* amorphous Ga-Zn oxide (Ga:Zn = 1:1), O atom (neighbours Ga at 1.93 Å (which has 4 O), Ga at 1.97 Å (5 O), Zn at 2.04 Å (5 O), Zn at 2.04 Å (4 O); 2.94 Å from the defect) at an O vacancy holding one H (charge +1; as H on metal; the missing O was bonded to 2 Ga and 2 Zn; nearest metals Zn at 1.8 Å, Zn at 2.0 Å, Ga at 2.5 Å, Zn at 3.0 Å and Ga at 3.0 Å): r2SCAN ΔSCF (remark: not checked against measurements; a learned potential made the glass; without the cell's charged background, about 0.2 eV higher per unit of positive charge) ΔBE(O 1s) relative to the O mean in the defect-free film 0.32 eV
* freestanding Hf₀.₅Zr₀.₅O₂ membrane with (010) faces and 6 cation layers, derived from the antipolar orthorhombic Pbca polymorph, indexed using lattice parameters 10.0, 5.2 and 5.1 Å, alternating planes of hafnium and zirconium, uptake of 2 H₂O per 51 Å² cell on each face: one-shot HSE06 on r2SCAN+rVV10 orbitals and geometries (remark: not checked against measurements) excess energy over the bulk monoclinic (P21/c) polymorph and free H₂O molecules at 0 K 158.9 meV per cation, E_rel of the parent crystal (reference: bulk monoclinic P21/c) 54.8 meV per cation
* the aqueous equilibrium CH3N4⁺ ⇌ CH2N4 + H⁺, ligand, in any protonation state: tetrazolate: PBE0-D3(BJ)/SMD//B3LYP-D4 with 12 explicit outer waters (remark: the method's mean absolute error on like measurements is 1.6 log units) dissociation constant (pKa, 25 °C) -3.0
* an O vacancy near the interface of amorphous Al2O3 on amorphous SiO2, 4.4 Å into the amorphous Al2O3 from interface 1, at a site bonded to 3 Al: r2SCAN meta-GGA (remark: one site in one model; the same calculation in HSE06 missed its lab check) U_eff = E(q+1) + E(q−1) − 2E(q) at q = -1 -0.10 eV
* monoclinic HfO₂, oxygen-site carbon complexed with an oxygen vacancy (C_{O}–V_{O}), global-minimum configuration found for each charge state: r2SCAN meta-GGA (remark: its two charges lie on unlike sites or axes; not checked against measurements) (-1/-2) defect level above the top of the valence band 4.08 eV, d(E_T − E_V)/dp, -1/-2 level 9 meV/GPa, pressure dependence of the (-1/-2) level depth below E_C, d(E_C − E_T)/dP -3 meV/GPa
* Mo(110) (clean surface), inhibitor layer of methoxytrimethylsilane (bound by SiMe3(OMe) → SiC4H11O* + ½ H2), A = 1.54 nm² per cell: rev-vdW-DF2//r2SCAN+rVV10 (remark: r2SCAN+rVV10 missed its lab check on layers' densities and losses) coverage-dependent reaction energy per added molecule (0 to 0.7 molecules per nm²) -1.12 eV, coverage-dependent reaction energy per added molecule (0.7 to 1.3 molecules per nm²) -0.88 eV, coverage-dependent reaction energy per added molecule (1.3 to 2 molecules per nm²) -1.24 eV, coverage-dependent reaction energy per added molecule (2 to 2.6 molecules per nm²) -0.96 eV
* polar orthorhombic (Pca21) ZrO₂ with Ti on 6.25% of the cation sites, in-plane lattice fixed to the polar phase's (111) plane at +2% biaxial strain, most stable orientation of this phase, one Zr₃₀Ti₂O₆₄ special quasirandom structure: DFT (PBEsol) (remark: not checked against measurements) shortest axis of the pseudocubic unit cell 5.065 Å, b_pc (a_pc ≤ b_pc ≤ c_pc) 5.081 Å, longest pseudocubic lattice parameter 5.310 Å
* (101) surface of α-cristobalite SiO₂ bearing 2.4 trimethylsiloxy and 2.4 OH groups per nm², etch step (*O)Si(CH3)3 + FNO(g) → (*O)SiF(CH3)2 + CH3(NO)(g) (FNO replacing CH3), surface area of 1.63 nm² per cell: r2SCAN+rVV10 length of the Si–F bond formed in the reaction, in the product geometry 1.60 Å
* vanadium interstitial in amorphous SiO₂, average of the lowest-energy sites of the cells: r2SCAN+rVV10 on r2SCAN geometries (remark: not checked against measurements; a learned potential made the glass) (+3/+2) defect level above the top of the valence band 0.03 eV, (+2/+1) defect level above the top of the valence band 3.11 eV, (+1/0) defect level above the top of the valence band 3.90 eV
* (0001)-oriented wurtzite Al₀.₆₇Sc₀.₃₃N between short-circuited carbon-terminated TiC(111) electrodes, 8 cation planes thick, ordered alloy with zigzag chains of the rarer cation, rock-salt TiC strained to fit the film, single domain, at the interface that the polarization points away from: r2SCAN+rVV10 (remark: not checked against measurements; the electrode is strained by up to 7.1%; an electrode reconstructed; an interface reacted) areal density of Sc(film)–Ti(electrode) contacts 10.9 per nm², minimum Sc(film)–Ti(electrode) interatomic distance d_min 2.99 Å, average length of interfacial contacts between Sc atoms of the film and Ti atoms of the electrode 3.33 Å
* F⁻ attack on a SiH₃-GeH₃ cluster representing SiGe with Si–Ge bond rupture in aqueous medium, 1 M etchant, 3 more waters treated explicitly, associative channel: DLPNO-CCSD(T)/CBS//B3LYP-D4 plus ωB97M-V/SMD solvation (remark: this method missed its lab check; no saddle was found, so a constrained structure stands in for it; in ωB97M-V/SMD it lies below a neighboring minimum, so is no barrier from that side) ΔG(isolated reactants → transition state 2) for cleavage of the Si–Ge bond at 25 °C 59.7 kJ/mol
* gas-phase reaction PCl2(SH) → PCl2 + SH: a collision-limit estimate on r2SCAN-D4//PBE0-D3(BJ) (remark: not checked against measurements) upper-bound log10 k(p→∞) at 200 °C, with k in s⁻¹ -10.2, upper-bound log10 k(p→∞) at 300 °C, with k in s⁻¹ -5.4, upper-bound log10 k(p→∞) at 400 °C, with k in s⁻¹ -2.1
* Sr₂TiO₄:La,Sc (RP structure, 2 La_Sr and 2 Sc_Ti per 4 f.u.), lowest arrangement found, stress-free, space group Pc, the ideal Ruddlesden-Popper cell's axes a ≤ b, single domain at 0 K and fixed strain: r2SCAN+rVV10 with PBEsol's Born charges and ε∞ (remark: this method missed its lab check) average static dielectric constant 25.8, ε_a(0) 28.9, b-axis static dielectric constant 28.9, zero-frequency relative permittivity for E ∥ c 19.6
* gas-phase dissociative electron attachment e⁻ + Sn(O)Me → SnMe + O⁻: PBE0-D3(BJ)//ωB97X-D3(BJ) (remark: not checked against measurements) 0 K thermochemical limit for the reaction 2.28 eV
* the gas-phase oxidative addition Rh(acac)(CO) + CH3OH → RhH(CH3O)(acac)(CO), acac: acetylacetonate: ωB97X-D3(BJ) (remark: a species has a lower, rearranged form) O–H distance in the product (broken bond) 2.63 Å, BO_Mayer(O–H) of the broken bond in the product 0.03, length of the new rhodium–oxygen bond in the reaction product 1.94 Å, Mayer bond order of the product's new rhodium–oxygen bond 0.81, length of the new rhodium–hydrogen bond in the reaction product 1.50 Å, Mayer bond order of the product's new rhodium–hydrogen bond 0.97
* gaseous RuH2(PF3)3⁻, doublet, anion of: dihydridotris(trifluorophosphine)ruthenium: ωB97X-D3(BJ) net atomic charge of ruthenium in the Hirshfeld scheme -0.10 e, net charge on each H atom from Hirshfeld population analysis -0.14 e, least positive Hirshfeld charge on one trifluorophosphine ligand -0.21 e, most positive Hirshfeld charge on one trifluorophosphine ligand -0.19 e, Hirshfeld spin population on the Ru atom 0.65, per-atom H Hirshfeld spin population 0.03